## Ir2HfSc2 (No. 164), +2.25% uniaxial strain along [11-20]
PBEsol results
density of states within about 0.2 eV of the Fermi level: 0.597 states/eV per atom
energy relative to the unstrained cell: 4.341 meV/atom
uniaxial stress, positive in tension: 3.184 GPa

## Al4Cu2AgIr (No. 35)
r2SCAN results
density of states within about 0.2 eV of the Fermi level: 0.268 states/eV per atom